Simulation summary

We ran r2SCAN+U on CdV₂O₄ [I4₁/a] and found that its ΔE_f is -2.20 eV per atom.

We ran r2SCAN+rVV10 on C₆H₁₆Br₄CuN₂ [P1̄] and found that its m_h* (7° from a) is 2.7 m0 and its m_h* (7° from b) is 3.5 m0.

When KCr5Te8 [C2/m] is calculated with DFT-HSE06, the theoretical band-gap energy is 0.00 eV.

When Ra₃GaN₃ [P6₃/m] is calculated with r2SCAN+rVV10, the average Bader volume of Ra is 32.9 Å3, the average Bader volume of Ga is 14.6 Å3 and the average Bader volume of N is 19.4 Å3.

When Ba₂Au₆Ge [P3̄m1] is calculated with DFT-r2SCAN, the average volume per atom is 23.4 Å^3/atom.

When Mg8PdAg2 [C2/m] is calculated with DFT-r2SCAN, the N(E_F) is 0.33 per eV per atom.

We ran DFT-r2SCAN on Sr₂PtGa₃ [Fmmm] and found that its reflectivity for light of wavelength 450 nm is 51 %, its reflectivity for light of wavelength 550 nm is 65 %, its reflectivity for light of wavelength 633 nm is 64 % and its reflectivity for light of wavelength 650 nm is 63 %.

When Cd₂NiF₆ [P4₂/mnm] is calculated with DFT-HSE06, the theoretical band-gap energy is 4.55 eV.